Computed values

With LAK on r2SCAN geometries, we obtain for a Zn atom (bonded to 4 O; 3.82 Å from the defect) at an O vacancy (charge +2; the missing O was bonded to 1 In, 1 Ga and 1 Zn; nearest metals Zn at 2.4 Å, In at 2.9 Å, Ga at 3.2 Å, Ga at 3.3 Å and Ga at 3.4 Å) in amorphous multicomponent oxide with In, Ga and Zn cations in a mole ratio of 1:3:2 (remark: such values missed their lab check; a learned potential made the glass) a quadrupole coupling C_Q of ⁶⁷Zn of 25.0 MHz.
With LAK on r2SCAN geometries, we obtain for a Zn atom (bonded to 4 O; 3.59 Å from the defect) at an O vacancy (charge +2; the missing O was bonded to 2 In and 1 Zn; nearest metals In at 2.3 Å, Zn at 2.3 Å, In at 2.7 Å, Zn at 2.8 Å and Zn at 2.9 Å) in amorphous oxide of In and Zn in the atomic ratio 1:3 (remark: such values missed their lab check; a learned potential made the glass) a quadrupole coupling C_Q of ⁶⁷Zn of -15.1 MHz.
With r²SCAN, we obtain for a Zn atom (neighbours O at 1.85, 1.90 and 1.94 Å; nearest metal Ga at 2.99 Å; 2.65 Å from the defect) at interstitial H (charge +1; as a hydroxyl; nearest metals Ga at 2.4 Å, Zn at 2.5 Å, Zn at 2.7 Å, Zn at 2.7 Å and Zn at 3.2 Å) in underdense amorphous InGaZnO4 of density 4.75 g/cm³ (remark: such values missed their lab check; a learned potential made the glass) a quadrupole coupling C_Q of ⁶⁷Zn of 50.5 MHz and a field-gradient asymmetry η of 0.49.
With LAK on r2SCAN geometries, we obtain for a Zn atom (bonded to 4 O; 2.73 Å from the defect) at interstitial H (charge +1; as a hydroxyl; nearest metals Zn at 2.5 Å, Zn at 2.7 Å, Ga at 2.8 Å, In at 2.8 Å and In at 2.9 Å) in amorphous multicomponent oxide with In, Ga and Zn cations in a mole ratio of 2:2:1 (remark: such values missed their lab check; a learned potential made the glass) a quadrupole coupling C_Q of ⁶⁷Zn of 11.5 MHz.
With r²SCAN, we obtain for a Zn atom (bonded to 4 O; 3.29 Å from the defect) at an O vacancy holding one H (charge -1; as H on metal; the missing O was bonded to 1 In, 2 Ga and 1 Zn; nearest metals Zn at 1.8 Å, In at 2.2 Å, Ga at 2.4 Å, Ga at 3.1 Å and Zn at 3.4 Å) in amorphous In-Ga-Zn oxide (In:Ga:Zn = 1:2:1) (remark: such values missed their lab check; a learned potential made the glass; it may ionize in a larger cell; metals trap two of the electrons, and in HSE06 such forms are almost never as stable as charge +1) a quadrupole coupling C_Q of ⁶⁷Zn of 31.1 MHz and a field-gradient asymmetry η of 0.45.
With HSE06 on r2SCAN geometries, we obtain for a Zn atom (bonded to 4 O; 3.50 Å from the defect) at an O vacancy (charge 0; the missing O was bonded to 4 Zn; nearest metals Zn at 1.7 Å, Zn at 1.9 Å, Zn at 2.1 Å, Zn at 2.8 Å and Zn at 2.9 Å) in amorphous oxide of In and Zn in the atomic ratio 1:5 (remark: such values missed their lab check; a learned potential made the glass; it may ionize in a larger cell) a quadrupole coupling C_Q of ⁶⁷Zn of -21.4 MHz.
With r²SCAN, we obtain for a Zn atom (bonded to 5 O; to 3 O without the defect; 2.31 Å from the defect) at interstitial H (charge +1; as a hydroxyl; nearest metals Zn at 2.3 Å, Zn at 2.3 Å, In at 2.6 Å, In at 2.9 Å and In at 3.0 Å) in amorphous In-Ga-Zn oxide (In:Ga:Zn = 3:1:2) (remark: such values missed their lab check; a learned potential made the glass) a quadrupole coupling C_Q of ⁶⁷Zn of 31.1 MHz and a field-gradient asymmetry η of 0.89.
Calculations on a Zn atom (bonded to 5 O; 3.73 Å from the defect) at an O vacancy holding two H (charge 0; as two H on metals; the missing O was bonded to 1 In, 1 Ga and 2 Zn; nearest metals Ga at 1.8 Å, Zn at 1.8 Å, Zn at 2.5 Å, In at 2.9 Å and Zn at 3.5 Å) in amorphous multicomponent oxide with In, Ga and Zn cations in a mole ratio of 1:3:6 with r²SCAN (remark: such values missed their lab check; a learned potential made the glass; includes a lasting rearrangement of the glass) yield a quadrupole coupling C_Q of ⁶⁷Zn of -11.1 MHz and a field-gradient asymmetry η of 0.76.
With r²SCAN, we obtain for a Zn atom (bonded to 4 O at 1.93 to 2.05 Å) in amorphous multicomponent oxide with In, Ga and Zn cations in a mole ratio of 4:2:3 (non-defective cell, melt-quench realization 1) (remark: such values missed their lab check; a learned potential made the glass) a quadrupole coupling C_Q of ⁶⁷Zn of -17.5 MHz and a field-gradient asymmetry η of 0.66.
Calculations on a Zn atom (bonded to 4 O; to 5 O without the defect; 2.23 Å from the defect) at an O vacancy (charge +2; the missing O was bonded to 4 In and 1 Zn; nearest metals Zn at 2.2 Å, In at 2.5 Å, In at 2.6 Å, In at 2.7 Å and In at 2.8 Å) in amorphous oxide of In and Zn in the atomic ratio 5:1 with LAK on r2SCAN geometries (remark: such values missed their lab check; a learned potential made the glass) yield a quadrupole coupling C_Q of ⁶⁷Zn of 19.4 MHz.
Calculations on a Zn atom (bonded to 4 O; 2.83 Å from the defect) at an O vacancy holding one H (charge +1; as H on metal; the missing O was bonded to 1 In and 2 Zn; nearest metals Zn at 1.8 Å, In at 2.0 Å, Zn at 2.8 Å, Zn at 2.9 Å and Zn at 3.0 Å) in amorphous In-Ga-Zn oxide (In:Ga:Zn = 1:1:2) with r²SCAN (remark: such values missed their lab check; a learned potential made the glass; the sign means little, as η is near 1) yield a quadrupole coupling C_Q of ⁶⁷Zn of -33.5 MHz and a field-gradient asymmetry η of 0.96.
Calculations on a Zn atom (bonded to 4 O at 1.89 to 2.07 Å) in amorphous multicomponent oxide with In, Ga and Zn cations in a mole ratio of 5:1:6 (non-defective cell, melt-quench realization 2) with r2SCAN with semicore states (remark: such values missed their lab check; a learned potential made the glass) yield a quadrupole coupling C_Q of ⁶⁷Zn of 34.8 MHz.
Calculations on a Zn atom (bonded to 4 O; 3.90 Å from the defect) at an O vacancy holding one H (charge -1; as H on metal; the missing O was bonded to 2 In and 2 Zn; nearest metals In at 2.2 Å, In at 2.2 Å, Zn at 2.5 Å, Zn at 2.9 Å and Zn at 3.0 Å) in amorphous In-Ga-Zn oxide (In:Ga:Zn = 2:1:2) with HSE06 on r2SCAN geometries (remark: such values missed their lab check; a learned potential made the glass; it may ionize in a larger cell; metals trap two of the electrons, and in HSE06 such forms are almost never as stable as charge +1; includes a lasting rearrangement of the glass) yield a quadrupole coupling C_Q of ⁶⁷Zn of 24.7 MHz.
With r2SCAN with semicore states, we obtain for a Zn atom (bonded to 4 O at 1.89 to 2.14 Å) in amorphous oxide of Ga and Zn in the atomic ratio 1:2 (non-defective cell, melt-quench realization 1) (remark: such values missed their lab check; a learned potential made the glass) a quadrupole coupling C_Q of ⁶⁷Zn of 26.1 MHz.
Calculations on a Zn atom (bonded to 4 O; 3.74 Å from the defect) at an O vacancy (charge 0; the missing O was bonded to 2 In, 1 Ga and 1 Zn; nearest metals Ga at 1.3 Å, In at 2.0 Å, In at 2.4 Å, Zn at 2.5 Å and In at 3.5 Å) in amorphous In-Ga-Zn oxide (In:Ga:Zn = 4:1:1) with LAK on r2SCAN geometries (remark: such values missed their lab check; a learned potential made the glass) yield a quadrupole coupling C_Q of ⁶⁷Zn of 28.5 MHz.
Calculations on a Zn atom (bonded to 4 O and 1 H; to 4 O without the defect; 1.65 Å from the defect) at interstitial H (charge -1; as H on metal; nearest metals Zn at 1.6 Å, Zn at 1.7 Å, In at 2.9 Å, In at 3.1 Å and Zn at 3.3 Å) in amorphous multicomponent oxide with In, Ga and Zn cations in a mole ratio of 2:1:3 with r²SCAN (remark: such values missed their lab check; a learned potential made the glass; usually not the lowest form at this charge) yield a quadrupole coupling C_Q of ⁶⁷Zn of 14.8 MHz and a field-gradient asymmetry η of 0.35.